formula, system, method, remark, result
Si–Si backbond rupture by OH⁻ in an aqueous medium at a Si(100) site modeled as SiH(OH)-Si on an edge of a Si10 cage with H termination, "3 extra explicit H2O, [etchant] = 1 M, associative pathway", PBE0-D3(BJ)/SMD//B3LYP-D4, this method missed its lab check, "G_rel of the reactant complex (RC) at 25 °C, with the infinitely separated reactants set to zero -22.4 kJ mol⁻¹; free energy of TS1 (Si–O formation with H transfer) relative to the isolated reactants at 25 °C 43.5 kJ mol⁻¹; ΔG(INT1, adduct) at 25 °C relative to separated reactants 4.8 kJ mol⁻¹; free energy of the second transition state (Si–Si bond breaking) with respect to the isolated reactants at 25 °C 23.8 kJ mol⁻¹; ΔG(separated reactants → Int2) at 25 °C, with the bond cleaved and a new substituent on the central atom -16.6 kJ mol⁻¹; relative Gibbs energy of the third transition state (hydrogen transfer, 25 °C, separated reactants = 0) -4.9 kJ mol⁻¹"
hydrolytic cleavage of the silicon–oxygen bond of the SiO2 model compound Si(OH)3-OSiH3 by H2O in an aqueous medium, associative reaction in pure water with 2 more waters included explicitly, r2SCAN-D4/SMD//B3LYP-D4, this method missed its lab check, "G_rel of the reactant complex (RC) at 25 °C, with the infinitely separated reactants set to zero 5.5 kJ mol⁻¹; ΔG of TS1 for Si-O bond formation at 25 °C with respect to the separate reactants 50.4 kJ mol⁻¹; Gibbs free energy change for forming the intermediate adduct from the separated reactants at 25 °C 47.8 kJ mol⁻¹; relative Gibbs energy of TS2 at 25 °C (Si-O cleavage and 3 H transfers, separated reactants set to zero) 78.2 kJ mol⁻¹; G_rel of the product complex (25 °C, reference: infinitely separated reactants) 22.4 kJ mol⁻¹"
aqueous-phase Ge–H bond breaking induced by OH⁻ in the Ge(SiH3)2F–H cluster representing SiGe, "3 extra explicit H2O, [etchant] = 1 M, associative pathway", r2SCAN-D4/SMD//B3LYP-D4, this method missed its lab check, "G_rel of the reactant complex (RC) at 25 °C, with the infinitely separated reactants set to zero 26.0 kJ mol⁻¹; Gibbs free energy change for forming the intermediate adduct from the separated reactants at 25 °C -8.1 kJ mol⁻¹; ΔG‡ of TS2 measured from the separated reactants at 25 °C (Ge–H scission and 2 H transfers) 72.8 kJ mol⁻¹; G_rel of the product complex (25 °C, reference: infinitely separated reactants) -22.9 kJ mol⁻¹"
aqueous-phase Si–H scission by OH⁻ in the SiH(SiH3)2-H cluster model of Si, "3 extra explicit H2O, [etchant] = 1 M, associative pathway", LC-ωPBE-D3(BJ)/SMD//B3LYP-D4, this method missed its lab check, "G_rel of the reactant complex (RC) at 25 °C, with the infinitely separated reactants set to zero 30.5 kJ mol⁻¹; ΔG of TS1 for Si-O bond formation at 25 °C with respect to the separate reactants 52.9 kJ mol⁻¹; ΔG(INT1, adduct) at 25 °C relative to separated reactants 43.8 kJ mol⁻¹; G_rel(TS2) at 25 °C (Si–H bond rupture, isolated reactants = 0) 73.6 kJ mol⁻¹; ΔG(separated reactants → Int2) at 25 °C, with the bond cleaved and a new substituent on the central atom 65.9 kJ mol⁻¹; G_rel of the product complex (25 °C, reference: infinitely separated reactants) -52.3 kJ mol⁻¹"
aqueous cleavage of the Si-O bond of SiF3-OSi(CH3)3 (a cluster model of a silylated oxide or low-k film) by H3PO4, "3 extra explicit H2O, [etchant] = 1 M, associative pathway", r2SCAN-D4/SMD//B3LYP-D4, this method missed its lab check, "G_rel of the reactant complex (RC) at 25 °C, with the infinitely separated reactants set to zero 28.7 kJ mol⁻¹; ΔG of TS1 for Si-O bond formation at 25 °C with respect to the separate reactants 33.0 kJ mol⁻¹; ΔG(INT1, adduct) at 25 °C relative to separated reactants 16.2 kJ mol⁻¹; G_rel(TS2) at 25 °C (Si–O bond making, isolated reactants = 0) 32.9 kJ mol⁻¹; relative Gibbs energy of the adduct INT2 (25 °C, separated reactants as zero) 22.2 kJ mol⁻¹; Gibbs free energy of the third intermediate (adduct) relative to the separated reactants at 25 °C 22.0 kJ mol⁻¹"
Ge–Ge bond cleavage in the SiGe cluster model Ge(GeH3)(SiH3)(OH)-GeH3 by F⁻ in aqueous solution, "3 additional explicit water molecules, 1 M etchant, direct pathway without adduct formation", PBE0-D3(BJ)/SMD//B3LYP-D4, this method missed its lab check, "G_rel of the reactant complex (RC) at 25 °C, with the infinitely separated reactants set to zero 24.3 kJ mol⁻¹; relative Gibbs energy ΔG of the intermediate (bond cleaved, incoming group bound to the central atom, 25 °C, separated reactants as zero) 118.8 kJ mol⁻¹; ΔG of TS2 vs. separated reactants (H transfer, 25 °C) 131.5 kJ mol⁻¹; G_rel of the product complex (25 °C, reference: infinitely separated reactants) 68.1 kJ mol⁻¹"
the aqueous cleavage of the Si-O bond of Si(OH)2F-OSiH3 (a cluster model of SiO2) by water (helped by ethylenediamine), "3 further explicit waters, etchant at 1 mol/L, associative path", LC-ωPBE-D3(BJ)/SMD//B3LYP-D4, this method missed its lab check, "G_rel of the reactant complex (RC) at 25 °C, with the infinitely separated reactants set to zero -12.0 kJ mol⁻¹; Gibbs free energy of the first transition state (Si-O bond formation and 2 H transfers) relative to the separated reactants at 25 °C 32.6 kJ mol⁻¹; Gibbs free energy change for forming the intermediate adduct from the separated reactants at 25 °C -2.8 kJ mol⁻¹; G_rel(TS2) at 25 °C (Si–O bond rupture, isolated reactants = 0) 29.4 kJ mol⁻¹; G_rel of the product complex (25 °C, reference: infinitely separated reactants) -4.8 kJ mol⁻¹"
the aqueous cleavage of the Si-Si bond of SiH2(SiH3)-SiH3 (a cluster model of silicon) by NH3, "3 further explicit waters, etchant at 1 mol/L, direct path with no adduct", ωB97M-V/C-PCM//B3LYP-D4, this method missed its lab check, "G_rel of the reactant complex (RC) at 25 °C, with the infinitely separated reactants set to zero 38.2 kJ mol⁻¹; TS1 Gibbs energy minus the sum of the isolated reactant Gibbs energies (Si-N formation, Si-Si scission, T = 25 °C) 146.5 kJ mol⁻¹; relative Gibbs energy ΔG of the intermediate (bond cleaved, incoming group bound to the central atom, 25 °C, separated reactants as zero) 141.0 kJ mol⁻¹; free energy of the second transition state (2 hydrogen transfers) with respect to the isolated reactants at 25 °C 151.6 kJ mol⁻¹; G_rel of the product complex (25 °C, reference: infinitely separated reactants) -19.6 kJ mol⁻¹"